Cr1 Fe2 Ni5 (space group I4/mmm) (-3% biaxial strain in the (001) plane, other dimensions held) was studied in DFT (PBEsol) (remark: doubtful), where its mean NN distance equals 2.389 Å, its minimum distance from Fe to its nearest neighbors equals 2.389 Å and its maximum first-shell bond length around iron equals 2.448 Å.

Ag1 F6 Rb1 (space group R-3) was studied in HSE06 hybrid DFT (remark: doubtful: two programs disagree under PBEsol), where its mean NN distance equals 2.026 Å and its average nearest-neighbor distance at the 6-coordinate Ag site equals 1.881 Å.

Within HSE06 hybrid DFT, Ca5 S4 Se1 (space group C2/m) (+1.5% shear strain between [001] and [010]) is found to have a mean NN distance of 2.838 Å, a minimum distance from Se to its nearest neighbors of 2.908 Å and a maximum first-shell bond length around selenium of 2.942 Å.

Cr1 Mn1 O8 Sb2 (space group Cmmm) (+1.5% shear strain between [010] and [100]) was studied in r2SCAN meta-GGA, where its mean NN distance equals 1.974 Å, its minimum distance from Sb to its nearest neighbors equals 1.973 Å and its maximum first-shell bond length around antimony equals 2.016 Å.

Within r2SCAN meta-GGA, Cd2 Hg2 S7 Se1 Zn4 (space group Pm) (+1.5% shear strain between [010] and [001]) is found to have a mean NN distance of 2.393 Å, a minimum distance from Zn to its nearest neighbors of 2.313 Å and a maximum first-shell bond length around zinc of 2.492 Å.

Within HSE06 hybrid DFT, Ca1 P2 Sr1 Zn1 (space group Cmc2_1) (-3% biaxial strain in the (001) plane, other dimensions held) is found to have a mean NN distance of 2.612 Å, a minimum distance from P to its nearest neighbors of 2.396 Å and a maximum first-shell bond length around phosphorus of 3.048 Å.

Within r2SCAN meta-GGA, S2 Se2 Sn7 Te3 (space group C2/m) (on the lattice of Pb7S2Se2Te3) is found to have a mean NN distance of 2.975 Å and an average nearest-neighbor distance at the 6-coordinate Sn site of 3.145 Å.

Within r2SCAN meta-GGA, Cu5AgP (space group P4/mmm) (+6.75% shear strain between [110] and [001]) is found to have a mean NN distance of 2.380 Å, a minimum distance from Cu to its nearest neighbors of 2.293 Å and a maximum first-shell bond length around copper of 3.107 Å.

Within r2SCAN+D3(BJ), HfSnSe2Te2 (space group P3m1) (on the lattice of HfTiSe2Te2) is found to have a mean NN distance of 2.749 Å and an average nearest-neighbor distance at the 6-coordinate Sn site of 2.784 Å.

Pd8 Tl1 (space group I4/mmm) (on the lattice of Pd8Al) was studied in r2SCAN meta-GGA, where its mean NN distance equals 2.716 Å and its average nearest-neighbor distance at the 12-coordinate Tl site equals 2.775 Å.

Within r2SCAN meta-GGA, C1 N1 V1 Zr1 (space group R3m) (+1% uniaxial strain along [0001], other dimensions held) is found to have a mean NN distance of 2.169 Å, a minimum distance from V to its nearest neighbors of 2.109 Å and a maximum first-shell bond length around vanadium of 2.184 Å.

Ir5GaAl4 (space group P4/mmm) (on the lattice of Co5GaAl4) was studied in r2SCAN meta-GGA, where its mean NN distance equals 2.447 Å and its average nearest-neighbor distance at the 8-coordinate Ir site equals 2.449 Å.

Within DFT (PBEsol), FeGe2 (space group I4/mcm) (+4.5% shear strain between [110] and [001]) is found to have a mean NN distance of 2.472 Å, a minimum distance from Ge to its nearest neighbors of 2.468 Å and a maximum first-shell bond length around germanium of 3.108 Å.

Cu2 Hf1 Zn1 (space group P4/mmm) (on the lattice of TiCu2Zn) was studied in r2SCAN meta-GGA, where its mean NN distance equals 2.536 Å and its average nearest-neighbor distance at the 12-coordinate Hf site equals 2.770 Å.

Within HSE06 hybrid DFT, PtHgF6 (space group R-3) (+1.6% uniaxial strain along [0001], other dimensions held) is found to have a mean NN distance of 1.988 Å, a minimum distance from F to its nearest neighbors of 1.940 Å and a maximum first-shell bond length around fluorine of 1.940 Å.

silver cyanide (space group R3m) (+1% biaxial strain in the (11-20) plane, other dimensions held) was studied in HSE06+D3, where its mean NN distance equals 1.456 Å, its minimum distance from C to its nearest neighbors equals 1.161 Å and its maximum first-shell bond length around carbon equals 1.161 Å.

Within r2SCAN meta-GGA, Co6 Ta1 Ti5 (space group Cmmm) (on the lattice of TaCo6Al5) is found to have a mean NN distance of 2.464 Å and a mean distance between the Ti site and its first-shell neighbors of 2.576 Å.

lanthanum yttrium oxide (space group R-3) (+1.5% biaxial strain in the (11-20) plane, other dimensions held) was studied in HSE06 hybrid DFT, where its mean NN distance equals 2.297 Å, its minimum distance from Y to its nearest neighbors equals 2.274 Å and its maximum first-shell bond length around yttrium equals 2.352 Å.

Within r2SCAN+D3(BJ), NbTe2 (space group P-6m2) (-3% uniaxial strain along [1-100], other dimensions held) is found to have a mean NN distance of 2.770 Å, a minimum distance from Te to its nearest neighbors of 2.764 Å and a maximum first-shell bond length around tellurium of 2.796 Å.

3R-CuCNS (+1.6% uniaxial strain along [11-20], other dimensions held) was studied in HSE06 hybrid DFT, where its mean NN distance equals 1.477 Å, its minimum distance from S to its nearest neighbors equals 1.657 Å and its maximum first-shell bond length around sulfur equals 1.657 Å.

Within HSE06 hybrid DFT, triclinic CaGe2O5 (+3% biaxial strain in the (010) plane, other dimensions held) is found to have a mean NN distance of 1.859 Å, a minimum distance from Ca to its nearest neighbors of 2.324 Å and a maximum first-shell bond length around calcium of 3.230 Å.

Within DFT (PBEsol), WRh (space group Amm2) (on the lattice of CrRh) is found to have a mean NN distance of 2.534 Å and a mean distance between the W site and its first-shell neighbors of 2.596 Å.

Within r2SCAN+D3(BJ), CH6F6N3As (space group R-3m) (at 6 GPa) (remark: doubtful: two programs disagree under rVV10) is found to have a mean NN distance of 1.321 Å, a minimum distance from F to its nearest neighbors of 1.729 Å and a maximum first-shell bond length around fluorine of 1.734 Å.

Cu1 Mg2 (space group P-3m1) (on the lattice of Al2Cu) was studied in r2SCAN meta-GGA, where its mean NN distance equals 2.577 Å and its average nearest-neighbor distance at the 12-coordinate Mg site equals 2.781 Å.

As2 B2 Ga1 Sb1 (space group Imm2) (+1% biaxial strain in the (100) plane, other dimensions held) was studied in r2SCAN meta-GGA, where its mean NN distance equals 2.197 Å, its minimum distance from B to its nearest neighbors equals 2.103 Å and its maximum first-shell bond length around boron equals 2.321 Å.

La2 Ni9 Y1 (space group R-3m) (+3.38% shear strain between [0001] and [1-100]) was studied in r2SCAN meta-GGA, where its mean NN distance equals 2.528 Å, its minimum distance from Ni to its nearest neighbors equals 2.389 Å and its maximum first-shell bond length around nickel equals 2.638 Å.

Within DFT (PBEsol), N1 Na3 O3 Se1 (space group R3c) (on the lattice of Ag3NO3Se) is found to have a mean NN distance of 1.937 Å and an average nearest-neighbor distance at the 2-coordinate Na site of 2.344 Å.

Within r2SCAN meta-GGA, Ba1 In6 Si2 (space group P4/mmm) (on the lattice of BaIn6Al2) is found to have a mean NN distance of 2.968 Å and an average nearest-neighbor distance at the 5-coordinate Si site of 2.835 Å.

Within r2SCAN meta-GGA, Al1 Ir6 Zn5 (space group Immm) (+2% uniaxial strain along [100], other dimensions held) is found to have a mean NN distance of 2.591 Å, a minimum distance from Ir to its nearest neighbors of 2.574 Å and a maximum first-shell bond length around iridium of 2.642 Å.

SiSn (space group I-4) (+1.6% biaxial strain in the (001) plane, other dimensions held) was studied in HSE06 hybrid DFT, where its mean NN distance equals 2.538 Å, its minimum distance from Sn to its nearest neighbors equals 2.627 Å and its maximum first-shell bond length around tin equals 2.807 Å.

Within r2SCAN meta-GGA, a freestanding sheet of bismuth oxyfluoride is found to have a mean NN distance of 2.415 Å, a thickness excluding van der Waals radii of 4.212 Å, a cell parameter a of 3.680 Å and an average nearest-neighbor distance at the 8-coordinate F site of 2.758 Å.

N2 Sc4 Te3 (space group Pnma) (+3% uniaxial strain along [100], other dimensions held) was studied in HSE06 hybrid DFT, where its mean NN distance equals 2.346 Å, its minimum distance from Sc to its nearest neighbors equals 2.023 Å and its maximum first-shell bond length around scandium equals 2.112 Å.